Calculated properties

Calculations on Ga$_{6}$HfSc$_{5}$ (Immm) with r²SCAN yield an unscreened free-electron (Drude) plasma energy of 3.64 eV, a lowest principal unscreened plasma frequency of 3.46 eV, a lowest plasmon frequency of 14.63 eV, a −Re(ε)/Im(ε) at a wavelength of 633 nm of 0.09, a fraction of incident sunlight absorbed by an opaque specimen of 41 % and a luminous transmittance of a 10 nm thick film of 19 %.
Calculations on YCrMnSi2 (I-4m2) with r²SCAN yield an average Bader charge of Y of 1.69 e, an average Bader charge of Cr of 0.46 e, an average Bader charge of Mn of 0.26 e and an average Bader charge of Si of -1.21 e.
Calculations on AlGaRu$_{2}$ (Fm$\bar{3}$m) with r²SCAN yield a minimum Ru–Al interatomic distance of 2.59 Å and a minimum Ru–Ga interatomic distance of 2.59 Å.
With r²SCAN, we obtain for Cu$_{3}$PtNi$_{2}$ (R$\bar{3}$m) an average Bader charge of Ni of 0.09 e, an average Bader charge of Pt of -0.70 e and an average Bader charge of Cu of 0.17 e.
With r²SCAN, we obtain for BiSc$_{4}$P$_{3}$ (P6$_{3}$/mmc) a minimum Sc–P interatomic distance of 2.60 Å and a minimum Sc–Bi interatomic distance of 3.05 Å.
With r²SCAN, we obtain for CaSr$_{3}$Cl$_{4}$F$_{4}$ (P4mm) an electron eff. mass (ab plane) of 0.48 m0 and a conduction-band effective mass along c of 1.0 m0.
With r2SCAN shifted to the HSE06 gap, we obtain for Al$_{2}$AgNaS$_{4}$ (I$\bar{4}$2m) an ordinary index n$_{o}$ at 589 nm (E ⊥ c) of 2.17 and a real part of the refractive index for E ∥ c at 589 nm of 2.24.
With r²SCAN, we obtain for Ni$_{2}$LaSrP$_{2}$ (P$\bar{3}$m1) an E$_{f}$ of -1.12 eV atom⁻¹.